DFT results

c-Si, N–Sn defect pair (N_i–Sn_Si), charge 0, spin 1/2, about Cs symmetry, nucleus: Si with 4 Si at 2.29 to 2.36 Å, 2.29 Å from the atom with the most spin, mean of 2 alike; PBEsol on HSE06 geometries (remark: sensitive to the k-mesh; the isotropic part lacks core polarization); isotropic ²⁹Si hyperfine coupling a -12.5 MHz; axial ²⁹Si hyperfine coupling b (A∥ = a + 2b) -1.24 MHz